At the DFT (PBEsol) level, TaTiSi2 (space group Cmmm) (remark: doubtful: it includes the strain energy of another functional's geometry) shows an energy of formation of -0.44 eV/atom.

At the MACE-MPA-0 (machine-learned potential) level, Mg3CdO4 (space group P-43m) shows an energy of formation of -2.32 eV/atom.

According to PET-MAD-S 1.6+D3(BJ) (machine-learned potential), WSeTe (space group P-3m1) has a volume of 23.0 Å³/atom.

At the MACE-MPA-0+D3(BJ) (machine-learned potential) level, Ag4BrClI2 (space group I4mm) (remark: doubtful: it relaxed to a cell whose proportions differ from the given one's by over 8%) shows a shear modulus (Hill average) of 5.33 GPa, a Young's modulus (Hill average) of 14.24 GPa, a highest zone-centre vibration of the computed cell of 180.4 cm⁻¹, an energy of mixing from Ag2ClI and Ag2BrI in the P4mm structure of 4.798 meV/atom and a Poisson's ratio (Hill average) of 0.336.

According to WC, Zn3Cd2HgS6 (space group Pm) (remark: doubtful: it includes the strain energy of another functional's geometry) has an energy of formation of -0.64 eV/atom.

At the PW91 level, A15 Nb3Al shows a density of states within about 0.4 eV of the Fermi level of 1.308 states/eV per atom.

At the DFT-LDA level, Si substituting for B (site 3 of 4) in GaAlB4N6 (space group P3m1) (6.25% Si) (remark: doubtful) shows a net spin moment of the cell of 0.439 μB and a largest spin moment on one atom of 0.036 μB.

At the MS2 level, MoVS4 (space group P-6m2) shows a density of states within about 0.4 eV of the Fermi level of 0.171 states/eV per atom, a spin polarisation near the Fermi level of -33.74 % and a largest spin moment on one atom of 0.856 μB.